- ZnSnN2 [R3m]: PET-OMAD-S (machine-learned potential) atomic volume 13.5 A^3/atom